Calculated properties

At the optB88-vdW//PBE0-D3(BJ) level, the gas-phase reaction Al(CH2CHCH2)(CH3)2 → AlH(CH3)2 + CH2CCH2 (remark: the same calculation in ωB97M-V missed its lab check) shows a 298 K enthalpy of reaction of 159.1 kJ/mol.
At the r²SCAN-D4//PBE0-D3(BJ) level, the gas-phase reaction MoO2Cl2 → MoO2Cl + Cl shows a 298 K enthalpy of reaction of 428.6 kJ/mol.
At the PBE0-D3(BJ)//ωB97X-D3(BJ) level, the insertion IrF<sub>6</sub>(g) + SiCl<sub>2</sub>(g) → Ir(SiCl<sub>2</sub>F)F<sub>5</sub>(g) (remark: the same calculation in ωB97M-V missed its lab check on transition metals' reaction enthalpies; a species has a lower, rearranged form; strong spin-orbit coupling is left out) shows a H(products) − H(reactants) at 298 K of -317.9 kJ/mol.
At the r²SCAN-D4//ωB97X-D3(BJ) level, the gas-phase abstraction MoHCp(CO)3 + OH → MoCp(CO)3 + H2O (remark: the same calculation in ωB97M-V missed its lab check on transition metals' reaction enthalpies) shows a H(products) − H(reactants) at 298 K of -197.4 kJ/mol.
At the CCSD(T)//PBE0-D3(BJ) level, the gas-phase reaction SiClI3 → SiClI2 + I shows a 298 K enthalpy of reaction of 279.5 kJ/mol.
According to PBE0-D3(BJ), the gas-phase reaction TiI4 + H2S → TiI3(SH) + HI (remark: not checked against measurements) has a molar enthalpy of reaction, Δ_rH_m, at 298 K of 45.4 kJ/mol and a ΔS of reaction at T = 298 K and p = 1 bar of 24 J/(mol K).
At the r²SCAN-D4//ωB97X-D3(BJ) level, the gas-phase reaction Hf(CH3)2Cp2 + SiH3OH → Hf(OSiH3)(CH3)Cp2 + CH4 (second reactant: a molecular model of a lone silanol, in its smallest model; surface modeled: silica) (remark: not checked against measurements) shows a H(products) − H(reactants) at 298 K of -198.1 kJ/mol.
At the PBE0-D3(BJ)//ωB97X-D3(BJ) level, the gas-phase reaction Si(CH3)3(OCH3) + SiH(OSiH3)3 → Si(CH3)3(Si(OSiH3)3) + CH3OH (second reactant: a molecular model of a hydride; surface modeled: silica) (remark: not checked against measurements) shows a H(products) − H(reactants) at 298 K of 101.5 kJ/mol.
At the ωB97M-V//PBE0-D3(BJ) level, the gas-phase reaction SiCl3CH2CHCH2 → SiCl3CHCHCH2 + H (remark: not checked against measurements) shows a 298 K enthalpy of reaction of 359.1 kJ/mol.
At the CCSD(T)//PBE0-D3(BJ) level, the gas-phase reaction SiI3CH3 → SiI2CH3 + I shows a 298 K enthalpy of reaction of 294.4 kJ/mol.
According to PBE0-D3(BJ), the gas-phase reaction MoO2Cl2 + H2 → MoO2HCl + HCl (remark: not checked against measurements) has a molar enthalpy of reaction, Δ_rH_m, at 298 K of 120.6 kJ/mol and a ΔS of reaction at T = 298 K and p = 1 bar of 33 J/(mol K).
According to ωB97M-V//PBE0-D3(BJ), the gas-phase reaction IrI3 → IrI2 + I (remark: not checked against measurements; a ground state's spin is unsure; spin-orbit coupling is treated only roughly) has a 298 K enthalpy of reaction of 133.3 kJ/mol.
At the ωB97M-V//PBE0-D3(BJ) level, the gas-phase reaction TeH(OEt) → TeH2 + MeCHO (remark: not checked against measurements) shows a molar enthalpy of reaction, Δ_rH_m, at 298 K of 0.0 kJ/mol, a Gibbs free energy of reaction at 298 K and 1 bar of -45 kJ/mol, a Gibbs free energy of reaction at 500 K and 1 bar of -76 kJ/mol and a Gibbs free energy of reaction at 700 K and 1 bar of -107 kJ/mol.
At the PW6B95-D3(BJ)//ωB97X-D3(BJ) level, the insertion SnCl<sub>4</sub>(g) + SiF<sub>2</sub>(g) → Sn(SiClF<sub>2</sub>)Cl<sub>3</sub>(g) shows a H(products) − H(reactants) at 298 K of -171.0 kJ/mol.
At the rev-vdW-DF2//PBE0-D3(BJ) level, the gas-phase reaction Al(CH3CH(CH2)CH3)2(CH3O) → Al(CH3CH(CH2)CH3)(CH3O) + CH3CH(CH2)CH3 (remark: not checked against measurements) shows a 298 K enthalpy of reaction of 302.5 kJ/mol.
According to PW6B95-D3(BJ)//ωB97X-D3(BJ), the gas-phase reaction Rh(acac) + NH<sub>3</sub> → RhH(acac)(NH<sub>2</sub>) (acac: acetylacetonate) (remark: the same calculation in ωB97M-V missed its lab check on transition metals' reaction enthalpies; a ground state's spin is unsure) has a H(products) − H(reactants) at 298 K of -69.0 kJ/mol.
According to r²SCAN-D4//PBE0-D3(BJ), the gas-phase reaction Al(iPr-amd)Cl2 → Al(iPr-amd)Cl + Cl (iPr-amd: N,N'-diisopropylacetamidinate) (remark: not checked against measurements) has a 298 K enthalpy of reaction of 513.1 kJ/mol.
According to optB88-vdW//PBE0-D3(BJ), the gas-phase reaction NO → N + O (remark: not checked against measurements) has a 298 K enthalpy of reaction of 679.0 kJ/mol.
At the PW6B95-D3(BJ)//ωB97X-D3(BJ) level, the homogeneous gas-phase ligand metathesis TaCl<sub>5</sub> + SiH<sub>3</sub>N(CH<sub>3</sub>)<sub>2</sub> → Ta(N(CH<sub>3</sub>)<sub>2</sub>)Cl<sub>4</sub> + SiH<sub>3</sub>Cl (remark: not checked against measurements) shows a H(products) − H(reactants) at 298 K of -35.2 kJ/mol.
At the r²SCAN-D4//PBE0-D3(BJ) level, the gas-phase reaction HCOOH → COOH + H (remark: not checked against measurements) shows a 298 K enthalpy of reaction of 394.1 kJ/mol.
According to PBE0-D3(BJ), the gas-phase reaction Al(OtBu)3 → Al(OH)(OtBu)2 + Me2C=CH2 (remark: not checked against measurements) has a molar enthalpy of reaction, Δ_rH_m, at 298 K of 66.9 kJ/mol and a ΔS of reaction at T = 298 K and p = 1 bar of 198 J/(mol K).
At the r²SCAN-D4//ωB97X-D3(BJ) level, the gas-phase reaction HCl + cyclo[OSiH2OSiH2OSiH2] → HOSiH2OSiH2OSiH2Cl (second reactant: a molecular model of a siloxane ring of three Si; surface modeled: silica) (remark: not checked against measurements) shows a H(products) − H(reactants) at 298 K of -10.2 kJ/mol.
According to r²SCAN-D4//PBE0-D3(BJ), the gas-phase reaction Pb(OMe)2 → PbH(OMe) + HCHO (remark: not checked against measurements) has a molar enthalpy of reaction, Δ_rH_m, at 298 K of 158.0 kJ/mol.
According to ωB97M-V//PBE0-D3(BJ), the gas-phase reaction Sr(dmap)2 + H2O → Sr(OH)(dmap) + Hdmap (dmap: 1-dimethylamino-2-propoxo) (remark: not checked against measurements) has a molar enthalpy of reaction, Δ_rH_m, at 298 K of 43.9 kJ/mol, a Gibbs free energy of reaction at 298 K and 1 bar of 25 kJ/mol, a Gibbs free energy of reaction at 500 K and 1 bar of 11 kJ/mol and a Gibbs free energy of reaction at 700 K and 1 bar of -3 kJ/mol.
At the CCSD(T)//ωB97X-D3(BJ) level, the homogeneous gas-phase CuI + CH<sub>3</sub> reaction producing a free copper atom plus CH<sub>3</sub>I (remark: the same calculation in ωB97M-V missed its lab check on transition metals' reaction enthalpies) shows a H(products) − H(reactants) at 298 K of 41.4 kJ/mol.
According to r²SCAN-D4//ωB97X-D3(BJ), the homogeneous gas reaction in which RhF<sub>6</sub> and BH<sub>3</sub> swap ligands to yield RhHF<sub>5</sub> and BH<sub>2</sub>F (remark: not checked against measurements; a species has a lower, rearranged form) has a H(products) − H(reactants) at 298 K of -169.3 kJ/mol.
According to ωB97M(2)//PBE0-D3(BJ), the gas-phase reaction SeEt2 + HF → SeEtF + C2H6 (remark: not checked against measurements) has a molar enthalpy of reaction, Δ_rH_m, at 298 K of 58.5 kJ/mol.
According to CCSD(T)//PBE0-D3(BJ), the gas-phase reaction SiMeCl3 + NH3 → SiMeCl2(NH2) + HCl has a molar enthalpy of reaction, Δ_rH_m, at 298 K of 24.5 kJ/mol.
According to PBE0-D3(BJ)//ωB97X-D3(BJ), the gas-phase silylation reaction WF<sub>6</sub> + SiH<sub>2</sub>Cl<sub>2</sub> → W(SiHCl<sub>2</sub>)F<sub>5</sub> + HF (remark: not checked against measurements) has a H(products) − H(reactants) at 298 K of 148.9 kJ/mol.
At the PBE0-D3(BJ) level, the gas-phase reaction SiH4 + H2O → SiH3(OH) + H2 shows a molar enthalpy of reaction, Δ_rH_m, at 298 K of -60.8 kJ/mol and a ΔS of reaction at T = 298 K and p = 1 bar of -5 J/(mol K).
At the ωB97M(2)//PBE0-D3(BJ) level, the gas-phase reaction AlCl2(NEtMe) → AlCl2(NHMe) + C2H4 (remark: not checked against measurements) shows a molar enthalpy of reaction, Δ_rH_m, at 298 K of 78.9 kJ/mol.
At the r²SCAN-D4//PBE0-D3(BJ) level, the gas-phase reaction BCl2(O2CH) → BHCl2 + CO2 (remark: not checked against measurements) shows a molar enthalpy of reaction, Δ_rH_m, at 298 K of 57.3 kJ/mol.